| Formula | Symmetry | Method | Remark | Heat of formation [eV per atom] | experiment |
|---|---|---|---|---|---|
| rock-salt barium monoselenide | Fm-3m, #225 | vdW-DF2 | - | -2.22 | formation enthalpy = -89 kcal/mol (298.15 K) |
| Br6TeTl2 | P4/mnc, #128 | HSE06, corrected for spin-orbit coupling | - | -0.60 | - |
| Cr2K3P3S12 | P21/c, #14 | HSE06+D3 | it relaxed far from the starting structure | -0.89 | - |
| dicalcium germanide (Ca2Ge) | Pnma, #62 | AM05 | - | -0.60 | - |
| lawrencite (iron dichloride) | R-3m, #166 | MS2 | - | -0.91 | formation enthalpy = -341.8 kJ/mol, or -1.181 eV/atom (lawrencite, 298 K) |
| rock-salt lanthanum monosulphide | - | revTPSS | - | -2.27 | formation enthalpy = -109 kcal/mol (298 K) |
| α-caesium chloride | Pm-3m, #221 | BEEF-vdW | - | -2.12 | formation enthalpy = -443.04 kJ/mol (298 K) |
| BiVO2(SeO3)2 | P21/c | HSE06 | it relaxed far from the starting structure | -1.31 | - |
| cobaltous bromide (CoBr2) | P-3m1, #164 | revTPSS | it relaxed far from the starting structure | -0.39 | formation enthalpy = -216 kJ/mol (298 K) |
| MgSe4SnSr | Fdd2, #43 | HSE06 | - | -1.24 | - |
| hafnium indium carbide MAX phase | P63/mmc, #194 | r2SCAN | - | -0.82 | - |
| ClO3PbV | Pnma, #62 | LDA | - | -2.13 | - |